Task: estimate the r2SCAN on r2SCAN+rVV10 geometries result for a surface Ru atom (bonded to 3 H and 9 Ru, and to Br of the adsorbate; 0.1 Å above the adsorbate-free surface's top heavy atom) beside reacted Br2 (split into 2 × Br (on Ru)) on ruthenium (0001) bearing a complete H adlayer in the fcc positions (coverage 0.99 per nm²) (remark: other products may be lower).
Answer: Bader charge of Ru (ground state) 0.27 e and Bader charge of Ru (with the core hole, counting its charge) -0.05 e

Q: What does HSE06 give for the Si(Hf)-H(i) associate in monoclinic hafnium oxide (#14) (charge 0, spin 1/2, about C1 symmetry, nucleus: O with 3 Hf at 2.06 to 2.16 Å, 2.85 Å from the atom with the most spin) (remark: this charge is never the stable one)?
A: The isotropic ¹⁷O hyperfine coupling a is -20.1 MHz, the axial ¹⁷O hyperfine coupling b (A∥ = a + 2b) is -3.14 MHz, the quadrupole coupling eQVzz/h of ¹⁷O is -0.88 MHz, the field-gradient asymmetry η is 0.69, the net spin on the atom (in its Voronoi cell) is 0.025 electrons and the net s spin on the atom (in its PAW sphere) is 0.002 electrons.

Q: What does transition-state theory on optB88-vdW//r2SCAN+rVV10 give for the reaction WOCl4 → WOCl3* + Cl* (with one of the surface's O pulled off it and onto the W in the product's settled form) on a-Al2O3 (7.2 OH/nm²) (1.11 nm² cell, gas at 10 Pa) (remark: r2SCAN+rVV10 missed its lab check on sticking probabilities; a higher saddle may lie on the way; includes a surface proton's move; one patch of a glass that a learned potential made; other bonds change too; the product can fall back, so it assumes a further step that takes 1 s; the slab has a lower form; with estimated vibrations)?
A: The log10 of the net rate per site in s⁻¹, ignoring competing reactions (150 °C) is 3.9, the log10 of the net rate per site in s⁻¹, ignoring competing reactions (250 °C) is 3.6, the log10 of the net rate per site in s⁻¹, ignoring competing reactions (350 °C) is 1.5 and the log10 of the net rate per site in s⁻¹, ignoring competing reactions (450 °C) is -0.8.

Task: estimate the r2SCAN result for N on O's site in amorphous Ga-Zn oxide (Ga:Zn = 1:1) (at an O site originally bonded to Ga at 1.83 Å, Zn at 1.97 Å, Zn at 2.07 Å, Zn at 2.31 Å) (remark: a learned potential made the glass; not checked against measurements, and a related check on crystals missed; a single hole may be bound too weakly; one site in one model).
Answer: transition level below conduction band (+1/0) 1.33 eV, transition level below conduction band (0/-1) 0.76 eV, transition level above valence band (+1/0) 0.29 eV and transition level above valence band (0/-1) 0.86 eV

Task: estimate the LAK on r2SCAN geometries result for an H atom (of a hydroxyl; nearest O at 0.992 and 1.80 Å; its O has In at 2.19 Å (which has 6 O), In at 2.29 Å (6 O), In at 2.33 Å (6 O)) at interstitial H (charge +1; as a hydroxyl; nearest metals In at 2.7 Å, In at 2.8 Å, In at 2.8 Å, In at 3.0 Å and In at 3.0 Å) in amorphous In-Ga oxide (In:Ga = 3:1) (remark: such values missed their lab check, which had only other elements; a learned potential made the glass; includes a lasting rearrangement of the glass).
Answer: quadrupole coupling C_Q of ²H 0.212 MHz and field-gradient asymmetry η 0.01

Q: What does r2SCAN+rVV10 give for the reaction Si-CH3 + NH3 → Si-NH2 + CH4 of one molecule with one Si-CH3 bond in amorphous organosilicate dielectric (SiCOH) containing one -CH3 group per silicon atom (simulated as Si22C22O33H66) (at one 1.84 Å bond picked for a low product, with the attacked Si bonded to 3 O and 1 C, and the leaving C to 3 H and 1 Si at angles of 110°, 112° and 112° to the bond) (remark: not checked against measurements; the glass is a bond-switching model)?
A: The energy of the molecule beside the bond before it reacts (relative to the free gas and the empty glass) is -0.33 eV.

Q: What does LAK + Landauer transport give for Ag at the Σ9 (114)[1-10] symmetric tilt grain boundary in bcc Mo (substituting for Mo, 1.19 solute atoms per nm²) (remark: the same calculation in r2SCAN missed its lab check on pure metals' clean boundaries; may not be converged)?
A: The specific resistance added to the clean boundary's is 0.036 fΩ m², the specific resistance is 0.995 fΩ m², the mean electron reflection probability is 54.1 % and the Landauer conductance per area is 0.5439 ×10¹⁵ S/m².

Task: estimate the ωB97M-V/SMD//B3LYP-D4 result for neutral hydrolysis of the Zr–N bond of Zr(OH)3-NHZr(OH)3 (a model cluster for the oxidized zirconium nitride surface) in water (3 further explicit waters, in pure water, hydrolysis) (remark: this method missed its lab check; includes the metal's uptake of water; the metal may hold too few waters; forms with a further bridge, which can be much lower, were left out).
Answer: Gibbs energy of the reactant complex relative to the separated reactants (25 °C) -136.7 kJ/mol and Gibbs energy of the product complex relative to the separated reactants (25 °C) -190.1 kJ/mol

Task: estimate the ωB97M-V without VV10//ωB97X-D3(BJ) result for gaseous PH2(NEtMe) (name: (ethylmethylamino)phosphine).
Answer: dipole moment 1.40 D

Q: What does PBEsol on r2SCAN+rVV10 geometries give for a freestanding (101)-oriented ZrO2 thin film 8 cation layers thick, cut from the ferroelectric orthorhombic Pca2_1 phase (polar axis c, with 1 × (O replaced by NH) on each face per 37 Å² cell) (remark: not checked against measurements)?
A: The energy of the crystal that it was cut from relative to the bulk monoclinic (P21/c) phase is 52.3 meV per cation.

Task: estimate the HSE06 result for an O atom (bonded to 3 Zr at 2.05 to 2.14 Å; 1.4 Å into the amorphous ZrO2 from the interface) in a stack of amorphous SiO2 with an amorphous ZrO2 overlayer (remark: one small model of the interface).
Answer: intrinsic-atomic-orbital (IAO) charge of O (ground state) -0.79 e

Q: What does r2SCAN+rVV10//rev-vdW-DF2 give for the surface dissociation step H2(ad) → 2 H(ad) on rhodium(111) with a pre-existing hydrogen coverage of 7.9 atoms per nm² (1.01 nm² cell) (remark: the same calculation in rev-vdW-DF2 missed its lab check on clean surfaces' barriers; the slab's lower magnetic state isn't used)?
A: The activation barrier from the adsorbed reactant is 0.00 eV, the reverse activation barrier from the separately adsorbed products is 0.56 eV, the energy of the transition state relative to the gas-phase reactant is -0.57 eV and the energy of the transition state less that on the clean surface, both relative to the gas is 0.07 eV.

Task: estimate the r2SCAN-D4/SMD//B3LYP-D4 result for the reaction SiF(OH)2(CH3) + H2O → CH4 + SiF(OH)3 in aqueous solution (undissociated molecules at 1 mol/L in pure water, no explicit solvent) (remark: checked against only a few measurements).
Answer: Gibbs energy of reaction at 25 °C -99.0 kJ/mol

Q: What does PBEsol give for In segregant at the N-terminated Cu(111)/WC-type TaN(0001) coincidence interface (one solute atom per 0.66 nm², matched at 4:3 surface cells, rotated by 30°, TaN strained by -0.6% and -0.6%) (remark: the same calculation in r2SCAN missed its lab check; an idealized interface, with no sites tried inside the TaN; the fracture surfaces are metastable)?
A: The Rice-Wang change in the work of separation per solute atom (negative if embrittling) (solute on the TaN fracture surface) is -1.29 eV.

Q: What does r2SCAN give for an O atom (bonded to 2 In, 1 Ga and 1 Zn; 3.80 Å from the defect) at an O vacancy holding two H (charge +2; as one H on metal and a hydroxyl; the missing O was bonded to 2 In, 1 Ga and 1 Zn; nearest metals Ga at 1.9 Å, In at 2.2 Å, In at 2.6 Å, Zn at 2.6 Å and Zn at 3.5 Å) in low-density a-InGaZnO4 (ρ = 4.75 g/cm³) (remark: not checked against measurements; a learned potential made the glass; without the cell's charged background, about 0.2 eV higher per unit of positive charge; with the core hole its sign may differ)?
A: The initial-state O 1s binding-energy shift (relative to its element's mean in the defect-free film) is 0.24 eV and the initial-state O 1s binding-energy shift (relative to the same atom without the defect) is 0.34 eV.

Task: estimate the optB88-vdW on rev-vdW-DF2 geometries result for an ordered monolayer of the phosphonic acid C8H19O3P (R-PO(OH)2 → RPO3H* + H*, R = octyl, H* on a surface anion) on anatase-type TiO2 with a clean exposed (101) plane (5.17 molecules per nm², 2 per cell) (remark: not checked against measurements; protons moved, so the layer isn't quite the equation's product).
Answer: reaction energy per molecule (from the uncoated surface and the gas, negative if favourable) -2.89 eV

Q: What does HSE06+rVV10 on r2SCAN+rVV10 geometries give for single Cd atom on defective monolayer h-BN (free-standing, single N vacancy) (remark: not checked against measurements)?
A: The barrier to pass through the sheet from where it lands (from above) is 4.92 eV and the barrier to pass through the sheet from where it lands (from below) is 4.92 eV.

Task: estimate the optB88-vdW//rev-vdW-DF2 result for the reaction SiF3I* → SiF2I* + F* on Si-terminated hexagonal MoSi2(10-11) (remark: the same calculation in rev-vdW-DF2 missed its lab check; a lower path, on which other bonds change too, may exist; further bonds break past the saddle).
Answer: activation barrier from the adsorbed reactant 1.11 eV and energy of the transition state relative to the gas-phase reactant 0.66 eV

Task: estimate the transition-state theory on ωB97M-V//r2SCAN+rVV10 result for the reaction N-H* + SiHCl3 → N-SiHCl2* + HCl on a-Si3N4 with 4.3 NH2/nm² and 4.3 NH/nm² (1.16 nm² cell, gas at 10 Pa) (remark: r2SCAN+rVV10 missed its lab check on sticking probabilities; its edge-sharing tetrahedra may be unusually reactive; one patch of a glass that a learned potential made; the slab has a lower form).
Answer: log10 of the reaction probability per collision (250 °C) -2.3

Task: estimate the r2SCAN ΔSCF on r2SCAN+rVV10 geometries result for a C atom (in a molecule with no bond to the surface; bonded to 3 H and C; one of 2 alike) of intact adsorbed 3-hexyne on a-SiO2 (4.1 OH/nm²) (coverage 0.69 per nm²) (remark: its lab check passed, but had no case like this; one small patch, and a learned potential made the glass; the surface is metastable, as it has a lower form).
Answer: core-level C 1s binding energy (from the vacuum level of the adsorbate-free surface, calibrated to one measured line) 290.27 eV

Task: estimate the r2SCAN ΔSCF result for S on Si's site next to interstitial F in diamond cubic Si (Fd-3m) (charge +1, atom: Si with 1 S at 2.30 Å and 3 Si at 2.34 to 2.37 Å, 2.3 Å from the defect) (remark: such values missed their lab check; one k-point can split like atoms by about 0.3 eV; the frozen core may make Si's shifts 10 to 20% too large).
Answer: core-level Si 2p binding-energy shift (relative to the perfect crystal) 1.04 eV, initial-state part of the Si 2p shift (relative to the perfect crystal) 1.09 eV and final-state (screening) part of the Si 2p shift (relative to the perfect crystal) -0.05 eV

Task: estimate the PBE0-D3(BJ)/SMD//B3LYP-D4 result for Si-Si bond oxidation in an aqueous medium with HO2⁻ as the oxidant (silicon represented by a SiF3-Si(SiH3)3 cluster) (3 further explicit waters, etchant at 1 mol/L, multistep oxidation) (remark: this method missed its lab check).
Answer: Gibbs energy of the reactant complex relative to the separated reactants (25 °C) 24.7 kJ/mol, Gibbs energy of the intermediate relative to the separated reactants (adduct, 25 °C) -54.2 kJ/mol, Gibbs energy of the second transition state relative to the separated reactants (2 Si-O bonds form, Si-Si breaks, O-O breaks and 2 H transfers, 25 °C) -33.9 kJ/mol and Gibbs energy of the product complex relative to the separated reactants (25 °C) -547.1 kJ/mol

Task: estimate the r2SCAN result for P(Ni) in NiSi (nickel monosilicide) (#62) (remark: not checked against measurements).
Answer: formation energy relative to that of P's most stable site (extreme Ni-rich limit, where a native defect costs no energy) 4.26 eV, formation energy relative to that of P's most stable site (extreme Si-rich limit, where a native defect costs no energy) 0.05 eV and formation energy relative to that of P's most stable site (chemical potentials midway between their two extremes) 2.15 eV

Q: What does rev-vdW-DF2 give for the (113) facet of TiSi2 (titanium disilicide) (#70) (outer planes as cut: Si/Si/Si/Si at depths of 0.0/0.6/0.8/1.4 Å, axes: 4.8 × 8.3 × 8.5 Å) (remark: not checked against measurements)?
A: The work function is 4.95 eV.
Measurements on TiSi2 (Fddd) find a work function of 4 eV (approximate mid-value of reported values).